## amorphous Ti25.8Nb6.5O67.7
r2SCAN+rVV10 results
remark: a learned potential made the glass
harmonic cV at 500 K: 0.750 J g⁻¹ K⁻¹
harmonic cV at 600 K: 0.778 J g⁻¹ K⁻¹